Computed values

gas-phase dissociation CuCp(OH2) → Cu(OH2) + Cp by r²SCAN-D4//ωB97X-D3(BJ) (remark: not checked against measurements) → bond dissociation energy at 0 K 2.93 eV
CN adlayer on the Si-terminated Mo5Si3 (110) facet, surface cell area 1.01 nm² by rev-vdW-DF2 (remark: not checked against measurements) → coverage-dependent average formation energy per adsorbate, θ = 1.0 nm⁻², relative to CH4, NH3 and H2 in the gas phase 1.91 eV, coverage-dependent average formation energy per adsorbate, θ = 3.0 nm⁻², relative to CH4, NH3 and H2 in the gas phase 2.00 eV, coverage-dependent average formation energy per adsorbate, θ = 5.0 nm⁻², relative to CH4, NH3 and H2 in the gas phase 2.35 eV, coverage-dependent average formation energy per adsorbate, θ = 6.0 nm⁻², relative to CH4, NH3 and H2 in the gas phase 2.46 eV, coverage-dependent average formation energy per adsorbate, θ = 7.0 nm⁻², relative to CH4, NH3 and H2 in the gas phase 2.55 eV
reaction of Ni(tmeda)Cl2* with AlI2* to form Ni(tmeda)Cl* and AlClI2* on Al/Ni-terminated NiAl(110), tmeda: tetramethylethylenediamine by r²SCAN+rVV10//rev-vdW-DF2 (remark: this method puts whole depositions too far uphill; a pose with a barely broken bond is lower) → ΔEr (each adsorbed species calculated separately) -0.87 eV
non-crystalline In-Zn oxide of metal composition In:Zn = 5:1, O atom (neighbours In at 2.08 Å (which has 5 O), In at 2.11 Å (5 O), In at 2.27 Å (6 O), In at 2.27 Å (5 O)), undefected host, quenched structure no. 2 by DFT (r2SCAN) (remark: not checked against measurements; a learned potential made the glass) → initial-state contribution to the O 1s binding energy shift from the average over O atoms in the defect-free film 0.44 eV
the reaction AlCpCl2* → AlCl2* + (Cp)* on Al-terminated θ-CuAl2(001) by harmonic transition-state theory on RPBE//rev-vdW-DF2 → log₁₀ of the forward rate constant kf (s⁻¹) at 200 °C 5.2, log₁₀ of the forward rate constant kf (s⁻¹) at 300 °C 6.2, log₁₀ of the forward rate constant kf (s⁻¹) at 400 °C 6.9, 300 °C reverse rate constant per site at unit coverages, log10(k/s⁻¹) 5.8, log10 of the reactive sticking coefficient at 300 °C -4.0
clean Si(100)-p(2×2) with buckled dimers, Br atom (bonded to Si of the surface; one of 2 alike) of reacted Br2 (split into 2 × Br (on Si)), surface coverage 0.85 nm⁻² by r²SCAN+rVV10 (remark: other products may be lower) → length of the Br-Si bond to the substrate 2.24 angstrom, Δz above the uppermost heavy atom of the adsorbate-free surface 1.8 angstrom
orthorhombic palladium telluride (Pd3Te2) (No. 63), r2SCAN-optimized geometry with lattice parameters a < c < b by HSE06 + Boltzmann transport with a constant relaxation time (remark: the same calculation in r2SCAN missed its lab check on Hall coefficients for a constant mean free path; a component's sign depends on the scattering that is assumed; so anisotropic that a polycrystal's value can lie far from the mean) → ordinary Hall coefficient R0 at 295 K in a weak field parallel to a (negative for electron-like carriers) 1.34 ×10⁻¹⁰ m³/C, ordinary RH at 295 K (H ∥ b, low-field limit, negative if electron-like) -0.402 ×10⁻¹⁰ m³/C, weak-field ordinary Hall constant at 295 K for a c-axis field (positive if hole-like) 1.11 ×10⁻¹⁰ m³/C, orientationally averaged weak-field ordinary Hall coefficient at 295 K 0.684 ×10⁻¹⁰ m³/C
8-cation-layer α-Al2O3(10-10) slab (corundum, R-3c) in vacuum, indexed on a 4.8 × 4.8 × 13.0 Å cell, 2×1 cell, bare, doped with 1 Y for Al per 123 Å² cell, dopants in the second cation layer by r²SCAN+rVV10 (remark: this method missed its lab check) → energy of segregation from the film centre (negative if exothermic) -2.754 eV per Y
SiHF3 adsorbed on Mo/Si-terminated tetragonal MoSi2(110) by optB88-vdW//rev-vdW-DF2 (remark: the same calculation in rev-vdW-DF2 missed its lab check) → adsorption energy E_ads (negative = bound) -1.06 eV, formation energy E_f with respect to gaseous HF, SiH4 and H2 -5.13 eV
amorphous In-Ga-Zn-O (In:Ga:Zn = 3:1:1), O atom (bonded to 3 In and 1 Zn; 3.82 Å from the defect) at an O vacancy (charge +2; the missing O was bonded to 3 In; nearest metals In at 2.2 Å, In at 2.2 Å, In at 2.7 Å, In at 3.4 Å and In at 3.6 Å) by LAK on r²SCAN geometries (remark: such values missed their lab check; a learned potential made the glass; includes a lasting rearrangement of the glass) → ¹⁷O quadrupolar coupling constant C_Q 1.50 MHz
amorphous In-Ga-Zn-O (In:Ga:Zn = 1:4:1), O atom (neighbours Ga at 1.93 Å (which has 4 O), Zn at 1.97 Å (4 O), In at 2.24 Å (5 O), In at 2.25 Å (4 O); 2.79 Å from the defect) at an O vacancy (charge 0; the missing O was bonded to 1 In and 2 Ga; nearest metals In at 1.1 Å, Ga at 1.5 Å, Ga at 3.2 Å, Ga at 3.3 Å and Ga at 3.4 Å) by DFT (r2SCAN) (remark: not checked against measurements; a learned potential made the glass; includes a lasting rearrangement of the glass; with the core hole its sign may differ) → initial-state contribution to the O 1s binding energy shift from the average over O atoms in the defect-free film 0.49 eV, O 1s binding energy shift without final-state effects, relative to the same atom in the absence of the defect 0.65 eV
the gas-phase ion-pair formation e⁻ + ICN → CN⁻ + I⁺ + e⁻, parent molecule: cyanogen iodide by CCSD(T)//ωB97X-D3(BJ) (remark: not checked against measurements) → thermochemical threshold Eth(0 K) 9.65 eV